First-principles data

When Co3CrV4 in P4/mmm is calculated with r2SCAN meta-GGA (remark: doubtful: it includes the strain energy of another functional's geometry), the energy of formation is -0.10 eV/atom.